First-principles data

the gas-phase dissociation GeF3Cl⁺ → GeF3⁺ + Cl by ωB97M-V//ωB97X-D3(BJ) (remark: not checked against measurements) => D(0 K) 1.41 eV
the gas-phase dissociation GeMe(SiH3)⁻ → GeMe + SiH3⁻ by ωB97M-V//ωB97X-D3(BJ) (remark: not checked against measurements) => D(0 K) 2.20 eV